DFT-LDA predicts that Te_{Br} (site 2 of 2) in BrCl2Li3 (space group P3m1) (1 in 8) (remark: doubtful: the moment doesn't fit the electron count, so bands are partly filled on this k-mesh) has a net μ_spin per cell of 0.778 Bohr magnetons and a largest on-site spin moment of 0.318 Bohr magnetons.